## adsorbed cyclic CCCHCHCH on the NiAl(110) surface exposing both Al and Ni
RPBE//rev-vdW-DF2 results
remark: the same calculation in rev-vdW-DF2 missed its lab check
formation energy relative to CH₄(g) and H₂(g): 7.80 eV

## interstitial H near the interface of amorphous Al2O3 on amorphous InGa3Zn2O8, 5.5 Å into the amorphous InGa3Zn2O8 from interface 2, bonded to 1 O at charge +1, bonded to 2 Ga at charge -1, Fermi level at the VBM of amorphous InGa3Zn2O8, against H2 molecules
HISS results
remark: one site in one model; not checked against measurements
defect formation energy in charge state +1: -4.01 eV
defect formation energy in charge state 0: 2.32 eV
defect formation energy in charge state -1: 4.48 eV

## one H sitting in an O vacancy of amorphous Ga-Zn oxide having Ga:Zn = 1:2, mean over sites, Fermi level at the conduction band minimum, against ½O2 and ½H2
HSE06 results
remark: a learned potential made the glass; not checked against measurements; some of its traps are shallow in r2SCAN, and may ionise in a larger cell
formation energy in charge state -1: 4.26 eV

## interstitial H near the interface of SiO2 on Si(111), 0.1 Å into the amorphous SiO2 from interface 2, bonded to 2 Si at charge +1, bonded to 1 Si at charge -1, Fermi level at the VBM of Si, against H2 molecules
HISS results
remark: one site in one model; not checked against measurements
defect formation energy in charge state +1: 0.35 eV
defect formation energy in charge state 0: 1.48 eV
defect formation energy in charge state -1: 2.66 eV

## atomic Zr adsorbed on Si-terminated ZrSi2(021) (axes c < a < b)
rev-vdW-DF2 results
remark: this method missed its lab check
formation energy with respect to Zr(s): -0.42 eV

## cyclo[C(C)CHCHC(CC)CHCH] surface species on ruthenium (0001)
rev-vdW-DF2 results
remark: this method missed its lab check
formation energy relative to CH₄(g) and H₂(g): 8.95 eV

## an interstitial O2 molecule in amorphous Ga-Zn oxide (Ga:Zn = 1:1), at a site beside a void where it rests at charge 0 as a triplet O2 molecule, with O bonded to no metal, and O bonded to no metal, Fermi level at the conduction band minimum, against O2 gas
HSE06 results
remark: a learned potential made the glass; not checked against measurements, and a related check on crystals missed; without dispersion; one site in one model
formation energy in charge state 0: 1.16 eV
formation energy in charge state -1: 0.31 eV
formation energy in charge state -2: -0.38 eV

## H/Al₃Sc(111) (Al/Sc termination, N precoverage 13.8 nm⁻²), 1.16 nm² cell
optB88-vdW//rev-vdW-DF2 results
remark: the same calculation in rev-vdW-DF2 missed its lab check on clean surfaces; the surface itself rearranges; the layer rearranges into a lower form than its reference; the layer is metastable
H₂(g)-referenced formation energy: -0.80 eV
ΔE_ads relative to the clean surface (positive = weaker adsorption): -0.37 eV